| Crystal | Symmetry | Case | Theory | Remark | Result | experimental value |
|---|---|---|---|---|---|---|
| zinc-blende NbN | F-43m | - | PBE+rVV10L | - | density of states within about 0.2 eV of the Fermi level 0.702 states/eV per atom; mean Fermi velocity 3.757 10⁵ m/s; energy relative to the WC type structure 462.9 meV/atom | - |
| LiBeAs | P4/nmm, No. 129 | - | PET-OMat-S (machine-learned potential) | - | shear modulus (Hill average) 41.17 GPa; Young's modulus (Hill average) 100.6 GPa; elastic constant C11 158.9 GPa; elastic constant C12 13.88 GPa; elastic constant C13 24.65 GPa; elastic constant C33 103.8 GPa | - |
| half-Heusler LiMgBi | - | - | GGA-PBEsol | without LO-TO splitting | highest zone-center phonon 265 cm⁻¹ | - |
| CdZn2S3 | P3m1, No. 156 | +2.4% (0001) biaxial strain | GGA-PBE | - | static dielectric constant 11 | - |
| SnSi4Ge5 | I-4, No. 82 | -1% uniaxial strain parallel to [001] | PET-MAD-S 1.6 (machine-learned potential) | - | volume 23 Å³ per atom | - |
| FePdNi2 | Pmm2, No. 25 | [010], [100] shear strain component = +1.5% | GGA-PBEsol | - | magnetic moment 1.2 μB per atom | - |
| Cu5NiSn2 | Amm2, No. 38 | under 5 GPa | GGA-PBEsol | - | volume 13 Å³ per atom | - |
| CaMgAsBr | Pmm2, No. 25 | under 1 GPa | GGA-PBE | - | volume 32 Å³ per atom | - |
| GaSb | - | uniaxial strain ∥ [111]: +3%, transverse dimensions constant | GGA-PBE | - | mean distance to the nearest neighbour 2.707 Å; shortest distance from Sb to its first shell of neighbours 2.707 Å; longest distance from Sb to its first shell of neighbours 2.744 Å | - |
| GeSi2O6 | C2, No. 5 | (010) biaxial strain, ε_∥ = +1.5%, ε_⊥ = 0 | GGA-PBE | - | mean distance to the nearest neighbour 1.657 Å; shortest distance from O to its first shell of neighbours 1.639 Å | - |
| Cd4SeTe3 | P3m1, No. 156 | - | r²SCAN | without LO-TO splitting | highest zone-center phonon 183 cm⁻¹ | - |
| Tl | P63/mmc, No. 194 | - | GGA-PBE | - | bulk modulus 27 GPa | bulk modulus 35.4 GPa |